Within HSE, WZnN2 (11-20) (P63/mmc) (7.2 Å film) is found to have an electron affinity (EA) of 3.4 eV. Within GGA-PBEsol, a neutral Pd vacancy defect (site 2 of 5) in CuPd14Mn (P4/mmm) (32-atom cell) is found to have a DOS near E_F (about ±0.4 eV) of 1.322 states/eV per atom, an electron spin polarization in an energy window around E_F of 3.50 %, a net μ_spin per cell of 11.63 Bohr magnetons and a largest single-site spin moment (m_max) of 3.964 Bohr magnetons.